First-principles data

formula, symmetry, system, method, remark, result
TiAg₄Te₄, I4̄2m, -, DFT-PBEsol, -, theoretical density 6.523 g/cc; mean nearest-neighbour distance 2.699 angstrom; lattice parameter a 6.324 angstrom; c-axis lattice parameter 12.60 angstrom; mean Te-site bond distance (CN = 5) 2.726 angstrom
CaGaAlSe2S2, P21, -, DFT-r2SCAN, -, theoretical density 3.474 g/cc; mean nearest-neighbour distance 2.378 angstrom; lattice parameter a 6.971 angstrom; cell parameter along the b axis 7.646 angstrom; c-axis lattice parameter 6.977 angstrom; lattice angle β of the conventional cell 112.7 degrees
sodium indate, P6₃/mmc, -, DFT-r2SCAN, -, theoretical density 5.626 g/cc; mean nearest-neighbour distance 2.266 angstrom; lattice parameter a 3.230 angstrom; c-axis lattice parameter 11.09 angstrom; mean In-site bond distance (CN = 6) 2.202 angstrom
SnNiAu₂, P4/mmm, -, DFT-PBEsol, -, theoretical density 14.46 g/cc; mean nearest-neighbour distance 2.821 angstrom; lattice parameter a 3.989 angstrom; c-axis lattice parameter 4.122 angstrom; mean Au-site bond distance (CN = 12) 2.852 angstrom
SnNiGe, F4̄3m, -, DFT-r2SCAN, -, theoretical density 7.812 g/cc; mean nearest-neighbour distance 2.584 angstrom; average bond length from Sn to its 4 closest atoms 2.584 angstrom; average bond length from Ge to its 4 closest atoms 2.584 angstrom
Pd₂TiTa, P4mm, -, DFT-r2SCAN, -, theoretical density 11.48 g/cc; mean nearest-neighbour distance 2.655 angstrom; lattice parameter a 3.218 angstrom; c-axis lattice parameter 6.168 angstrom; mean Ti-site bond distance (CN = 14) 2.932 angstrom
Al₂Cu₂Zn₂ZrHf, P4̄m2, -, DFT-r2SCAN, -, theoretical density 7.825 g/cc; mean nearest-neighbour distance 2.702 angstrom; lattice parameter a 4.428 angstrom; c-axis lattice parameter 6.293 angstrom; mean Zn-site bond distance (CN = 8) 2.716 angstrom
PbLu₂F₂, R3̄m, -, r2SCAN+D3(BJ), -, theoretical density 10.13 g/cc; mean nearest-neighbour distance 2.494 angstrom; lattice parameter a 3.468 angstrom; c-axis lattice parameter 28.10 angstrom; mean F-site bond distance (CN = 3) 2.335 angstrom
InRbAsH, P3m1, -, DFT-r2SCAN, -, theoretical density 4.360 g/cc; mean nearest-neighbour distance 2.277 angstrom; lattice parameter a 4.348 angstrom; c-axis lattice parameter 6.424 angstrom; mean first-shell distance at the In site 1.825 angstrom
Ba2BiSbO6, C2/m, -, DFT-PBEsol, -, theoretical density 7.491 g/cc; mean nearest-neighbour distance 2.173 angstrom; lattice parameter a 10.41 angstrom; cell parameter along the b axis 6.013 angstrom; c-axis lattice parameter 6.083 angstrom; lattice angle β of the conventional cell 125.3 degrees
NaFeS2, C2/m, -, DFT-r2SCAN, not the ground state; doubtful, theoretical density 3.115 g/cc; mean nearest-neighbour distance 2.284 angstrom; lattice parameter a 11.67 angstrom; cell parameter along the b axis 5.041 angstrom; c-axis lattice parameter 5.391 angstrom; lattice angle β of the conventional cell 106.0 degrees
CuSr₂O₂I, R3̄m, -, DFT-r2SCAN, -, theoretical density 4.575 g/cc; mean nearest-neighbour distance 2.294 angstrom; lattice parameter a 4.108 angstrom; c-axis lattice parameter 29.63 angstrom; mean I-site bond distance (CN = 6) 3.467 angstrom
Ba2CaMgN8, C2, -, DFT-r2SCAN, -, theoretical density 3.914 g/cc; mean nearest-neighbour distance 1.623 angstrom; lattice parameter a 13.75 angstrom; cell parameter along the b axis 4.435 angstrom; c-axis lattice parameter 6.594 angstrom; lattice angle β of the conventional cell 107.8 degrees
C15 Co₂Nb, -, +3% biaxial strain in the (001) plane, DFT-r2SCAN, -, theoretical density 9.113 g/cc; mean nearest-neighbour distance 2.485 angstrom; shortest Nb–X distance (X in the first shell) 2.724 angstrom; longest Nb bond length in the first coordination shell 2.924 angstrom; relative change in the (001) interplanar spacing -2.593 %
TiCrSi₃C₅, P3m1, -, DFT-r2SCAN, -, theoretical density 3.653 g/cc; mean nearest-neighbour distance 1.909 angstrom; lattice parameter a 3.139 angstrom; c-axis lattice parameter 13.01 angstrom; mean Cr-site bond distance (CN = 4) 1.948 angstrom
ZnRh₂Hf, Fm3̄m, -, DFT-r2SCAN, -, theoretical density 12.37 g/cc; mean nearest-neighbour distance 2.696 angstrom; lattice parameter a 6.227 angstrom; mean Hf-site bond distance (CN = 12) 2.835 angstrom